According to DFT (PBEsol), a neutral Si vacancy (V_{Si}) (site 1 of 9) in rhombohedral ordered Ge0.1Si0.9 (R3m) (germanium-rich, 30 atoms/cell) has an energy of formation of 3.49 eV.
At the DFT (PBEsol) level, a neutral Cl vacancy (V_{Cl}) (4-fold site) in diaboleite (H4Pb2CuO4Cl2) (26-atom cell, chemical potentials of the pure elements) shows an energy of formation of 2.71 eV.
According to DFT-LDA, neutral antisite Co on the S sublattice (Co_{S}) (4-fold site) in tetragonal Co9S8 (I4/mmm) (sulfur-rich, 34 atoms/cell) (remark: doubtful: it includes the strain energy of another functional's geometry) has an energy of formation of 6.25 eV.
At the DFT (PBEsol) level, a neutral P vacancy (site 2 of 3) in Ga3AlP3As (R3m) (32-atom cell, from the pure elements) shows an energy of formation of 3.14 eV.
At the RPBE level, a neutral interstitial Cu atom (Cu_{i}) in rhombohedral GeS (R3m) (sulfur-rich, 32 atoms/cell) (remark: doubtful: it includes the strain energy of another functional's geometry) shows an energy of formation of 2.07 eV.
At the SevenNet-l3i5 (machine-learned potential) level, a neutral O vacancy (V_{O}) (site 3 of 3) in orthorhombic ZrSn3O8 (Immm) (24-atom cell, chemical potentials of the pure elements) shows an energy of formation of 4.29 eV.
According to DFT-LDA, neutral antisite Zn on the Sn sublattice (Zn_{Sn}) in hexagonal Ti4ZnSnN2 (P-6m2) (32-atom cell, chemical potentials of the pure elements) has an energy of formation of -0.45 eV.
At the PET-OMat-S (machine-learned potential) level, a neutral H interstitial in HfSSe (P3m1) (27-atom cell, from the pure elements) (remark: doubtful: it includes the strain energy of another functional's geometry) shows an energy of formation of 0.80 eV.
According to DFT (PBE), neutral antisite Ge on the Si sublattice (Ge_{Si}) (site 2 of 3) in monoclinic Sn2GeSi3N8 (Pm) (28-atom cell, chemical potentials of the pure elements) (remark: doubtful: it includes the strain energy of another functional's geometry) has an energy of formation of 2.35 eV.
At the DFT (PBE) level, a neutral As vacancy (V_{As}) in hexagonal Hf3As2S3 (P-62m) (24-atom cell, chemical potentials of the pure elements) (remark: doubtful: it includes the strain energy of another functional's geometry) shows an energy of formation of 1.53 eV.
At the PET-OMat-S (machine-learned potential) level, a neutral Se vacancy (V_{Se}) (next to 2 Sn and 1 Zr) in orthorhombic ZrSnSe4 (Imma) (24-atom cell, chemical potentials of the pure elements) shows an energy of formation of 0.71 eV.
At the DFT (PBE) level, a neutral Mo self-interstitial (Mo_{i}) in tetragonal ordered W0.5Mo0.5O3 (P4mm) ((001) biaxial strain ε = -1.5%, 32-atom cell, relative to the pure elements) shows an energy of formation of 1.97 eV.
According to DFT (PBEsol), a neutral Si vacancy (V_{Si}) (site 2 of 2) in tetragonal ordered Ge0.5Si2.5N4 (I-4) (28-atom cell, chemical potentials of the pure elements) has an energy of formation of 10.47 eV.
At the DFT (PBEsol) level, neutral antisite Pt on the Ti sublattice (Pt_{Ti}) in rhombohedral ZrTiPt2Sn2 (R3m) (24-atom cell, chemical potentials of the pure elements) (remark: doubtful: it includes the strain energy of another functional's geometry) shows an energy of formation of 3.47 eV.
According to DFT-LDA, a neutral In vacancy (V_{In}) (site 2 of 2) in rhombohedral In2GaAlO6 (R3) (40-atom cell, chemical potentials of the pure elements) (remark: doubtful: it includes the strain energy of another functional's geometry) has an energy of formation of 7.98 eV.
At the PET-OMat-S (machine-learned potential) level, neutral antisite S on the Se sublattice (S_{Se}) in tetragonal ordered CdS0.5Se0.5 (P-4m2) ((001) biaxial strain ε = +3%, 32-atom cell, relative to the pure elements) shows an energy of formation of -0.03 eV.
At the r2SCAN+D3(BJ)-ATM level, a neutral C vacancy (V_{C}) (site 5 of 6) in monoclinic SnSi7C6Ge2 (Pm) (32-atom cell, chemical potentials of the pure elements) (remark: doubtful: it includes the strain energy of another functional's geometry) shows an energy of formation of 2.17 eV.
According to SCAN, a neutral interstitial H atom (H_{i}) in monoclinic Y2TaNbO8 (C2) (24-atom cell, chemical potentials of the pure elements) (remark: doubtful: it includes the strain energy of another functional's geometry) has an energy of formation of 1.51 eV.
At the DFT (PBEsol) level, a neutral Pd vacancy in MnP-type PdSi (Pnma) (32-atom cell, Si-rich) shows an energy of formation of 0.94 eV.
At the DFT (PBEsol) level, a neutral Mn vacancy (V_{Mn}) in tetragonal NaMnSb (P4/nmm) (24-atom cell, chemical potentials of the pure elements) shows an energy of formation of 0.78 eV.
According to PET-MAD-S 1.6 (machine-learned potential), a neutral Nb-on-W antisite (site 2 of 2) in TaNbW2Se8 (Pmm2) (24-atom cell, from the pure elements) (remark: doubtful: it includes the strain energy of another functional's geometry) has an energy of formation of -1.27 eV.
At the rVV10 level, a neutral S vacancy (V_{S}) (site 2 of 2) in trigonal Al4TeSeS2 (P3m1) (72-atom cell, chemical potentials of the pure elements) shows an energy of formation of 4.06 eV.
At the optB88-vdW level, a neutral N vacancy (V_{N}) (site 1 of 3) in orthorhombic YSc4N5 (Immm) (30-atom cell, chemical potentials of the pure elements) (remark: doubtful: it includes the strain energy of another functional's geometry) shows an energy of formation of 3.93 eV.
At the DFT-LDA level, a neutral Co vacancy (V_{Co}) in cobalt blue (CoAl2O4) (28-atom cell, chemical potentials of the pure elements) shows an energy of formation of 1.93 eV.